Computed values

compound; space group; system; method; remark; result
HfNb2Si3; Cmmm; -; LAK; doubtful: it includes the strain energy of another functional's geometry; formation energy -0.3 eV/atom
trigonal TiVMoN3; P3m1; at p = 4.5 GPa; PBE; -; volume 9 Å³/atom
trigonal LiPOS; P3m1; -; PET-OMat-S (machine-learned potential); without LO-TO splitting; highest zone-center phonon 531 cm-1
cubic TiCo; Pm-3m; -; PET-OMat-S (machine-learned potential); -; volume 13 Å³/atom
BeCu3O4; P3m1; -; LDA; -; magnetic moment 0.0 μB/atom
trigonal ordered GaTe0.25Se0.5S0.25; P3m1; -; LDA; doubtful: the gap is so narrow that the bands may be inverted; hole mass (harmonic mean over directions) 0.252 m_e
Ir2GaPb; P-6m2; -; PBEsol; -; mean Fermi velocity 4.454 10⁵ m/s
TaVNb2S8; -; ultrathin sheet, in-plane εxx = εyy = +1.2%; PBE; doubtful; spin polarisation near the Fermi level 32.84 %
monoclinic Nb2Mo2CN3; P2/m; uniaxial strain ∥ [010]: -2%; SevenNet-0 (machine-learned potential); -; "energy relative to the unstrained cell 2.333 meV/atom; uniaxial stress, positive in tension -3.470 GPa"
TaSnS3Se; -; ultrathin sheet; LDA; -; density of states within about 0.2 eV of the Fermi level 0.382 states/eV per atom
tetragonal Pb2FeTaO6; P4/mmm; -; PET-OMat-S (machine-learned potential); not the ground state; lowest optical phonon at the zone centre (negative if imaginary) -89.63 cm⁻¹
hexagonal WN; P-6m2; at the lattice parameters of WC; AM05; -; "density of states within about 0.2 eV of the Fermi level 0.493 states/eV per atom; mean Fermi velocity 7.132 10⁵ m/s"
hexagonal ordered Ge0.5Si0.5O2; P-6m2; -; MACE-MPA-0 (machine-learned potential); -; volume 19 Å³/atom
tetragonal SnBi2Te4; I-4m2; +1% [001] uniaxial strain, lateral dimensions fixed; PBE; -; "mean distance to the nearest neighbour 3.157 Å; shortest distance from Bi to its first shell of neighbours 3.152 Å; longest distance from Bi to its first shell of neighbours 3.163 Å"
CdSe; -; ultrathin sheet; PBE; -; calculated band gap 1.2 eV
rhombohedral CoNiTi2O6; R3; uniaxial strain ∥ [0001]: +1.5%; LAK; -; calculated band gap 0.0 eV